DFT results

## In4Ga3PAs6 (space group P1)
r2SCAN results
theoretical widest DOS gap near the Fermi level E$_{F}$: 0.428 eV
theoretical ε(lowest unoccupied) − ε(highest occupied): 0.428 eV

## Zn6S4SeTe (space group Cm), neutral Se interstitial, 36-atom cell
LMBJ results
theoretical widest DOS gap near the Fermi level E$_{F}$: 2.440 eV
theoretical ε(lowest unoccupied) − ε(highest occupied): 2.440 eV

## ordered Ge$_{0.5}$Si$_{0.5}$O$_{2}$ (space group Cm)
HSE06@PBE results
theoretical widest DOS gap near the Fermi level E$_{F}$: 6.437 eV
theoretical ε(lowest unoccupied) − ε(highest occupied): 6.437 eV

## Cd$_{2}$Zn$_{2}$S$_{3}$Te (space group P3m1), selenium-for-tellurium substitution (next to 1 Cd and 3 Zn), 1 in 6
HSE06 results
remark: doubtful
theoretical widest DOS gap near the Fermi level E$_{F}$: 0.367 eV

## rock salt PbTe, ruthenium-for-lead substitution, 1 in 16
HSE06 results
theoretical widest DOS gap near the Fermi level E$_{F}$: 1.089 eV
theoretical ε(lowest unoccupied) − ε(highest occupied): 1.089 eV
lab value: undoped PbTe (Fm-3m): band gap = 0.3 eV (approximate)

## Na3NbS2Se2 (space group Fmm2), neutral Nb-on-Na antisite (14-fold site), 32-atom cell
r2SCAN+rVV10 results
theoretical widest DOS gap near the Fermi level E$_{F}$: 0.944 eV
theoretical ε(lowest unoccupied) − ε(highest occupied): 0.467 eV

## Nb$_{2}$AgF$_{12}$, oxygen-for-fluorine substitution (site 3 of 6) in a sheet, 1 in 24
HSE06 results
theoretical widest DOS gap near the Fermi level E$_{F}$: 3.189 eV
theoretical ε(lowest unoccupied) − ε(highest occupied): 0.000 eV

## WN$_{2}$ (space group Fd-3m), vanadium-for-tungsten substitution, 25% V
LC-ωPBE results
remark: doubtful
theoretical widest DOS gap near the Fermi level E$_{F}$: 1.196 eV
total spin magnetic moment of the cell: 0.333 Bohr magnetons
maximum atom-resolved spin moment: 0.151 Bohr magnetons